Simulation summary

| Formula | Space group | System | Method | Remark | Result |
|---|---|---|---|---|---|
| β-N₄Si₃ | P6₃/m, #176 | interstitial H atom neighboring an interstitial O atom (Hᵢ–Oᵢ), charge 0, spin 1/2, about C1 symmetry, nucleus: N with 3 Si at 1.74 Å, 2.53 Å from the atom with the most spin | r2SCAN on HSE06 geometries | this charge is never the stable one; in a test radical the isotropic part was over 25% off the all-electron value | ¹⁴N Fermi contact hyperfine constant 4.16 MHz; axial part b of the ¹⁴N hyperfine interaction (A∥ = a_iso + 2b) 3.62 MHz |
| wurtzite GaN | P6₃mc, #186 | Ti dopant on a Ga site (Ti_Ga), charge 0, spin 1/2, about Cs symmetry, nucleus: N with 3 Ga at 1.93 to 1.94 Å and 1 Ti at 2.01 Å, 2.01 Å from the atom with the most spin, mean of 2 alike | PBEsol on HSE06 geometries | - | ¹⁴N Fermi contact hyperfine constant 0.35 MHz; axial part b of the ¹⁴N hyperfine interaction (A∥ = a_iso + 2b) 0.40 MHz; e²Qq/h (¹⁴N) -1.43 MHz; Voronoi spin population of the atom 0.010 electrons |
| Si2N2O | Cmc21 | vacancy of O, charge +1, spin 1/2, about Cs symmetry, nucleus: N with 3 Si at 1.69 to 1.75 Å, 1.69 Å from the atom with the most spin, mean of 2 alike, the higher in isotropic coupling's size of 2 such | r2SCAN on HSE06 geometries | this charge is never the stable one; in a test radical the isotropic part was over 25% off the all-electron value | ¹⁴N Fermi contact hyperfine constant 14.7 MHz; axial part b of the ¹⁴N hyperfine interaction (A∥ = a_iso + 2b) 3.00 MHz |
| wurtzite AlN | P6₃mc, #186 | C dopant on a N site neighboring an interstitial H atom (C_N–Hᵢ), charge +1, spin 1/2, about Cs symmetry, nucleus: N with 4 Al at 1.84 to 1.92 Å, 3.18 Å from the atom with the most spin | PBEsol on HSE06 geometries | - | ¹⁴N Fermi contact hyperfine constant 1.64 MHz; axial part b of the ¹⁴N hyperfine interaction (A∥ = a_iso + 2b) 2.76 MHz; e²Qq/h (¹⁴N) 0.33 MHz; Voronoi spin population of the atom 0.052 electrons |
| 4H-CSi | P6₃mc, #186 | N dopant on a C site neighboring a Si monovacancy (N_C–V_Si), 4H polytype, charge -1, spin 1, on the hexagonal site of C and the quasi-cubic site of Si, about Cs symmetry, nucleus: N with 3 Si at 1.76 to 1.77 Å, part of the defect, 3.46 Å from the atom with the most spin | DD-PBE0 on HSE06 geometries | - | ¹⁴N Fermi contact hyperfine constant -0.78 MHz; axial part b of the ¹⁴N hyperfine interaction (A∥ = a_iso + 2b) -0.02 MHz; e²Qq/h (¹⁴N) -2.63 MHz; Voronoi spin population of the atom 0.002 electrons |
| α-quartz SiO2 | P3221 | N on O's site next to interstitial F, charge -1, spin 1/2, about C1 symmetry, nucleus: N with 2 Si at 1.69 to 1.73 Å, part of the defect and with the most spin | DD-PBE0 on HSE06 geometries | - | ¹⁴N Fermi contact hyperfine constant 32.4 MHz; axial part b of the ¹⁴N hyperfine interaction (A∥ = a_iso + 2b) 40.9 MHz; e²Qq/h (¹⁴N) 5.22 MHz; Voronoi spin population of the atom 0.872 electrons |